DFT results

[DFT (r2SCAN)] (100) tetragonal Zr4N3 surface in I4/mmm, 9.1 Å thick: surface energy = 1.60 J/m2
[WC] (010) monoclinic lithium monoarsenide surface in P21/c, 10.5 Å thick: surface energy = 0.74 J/m2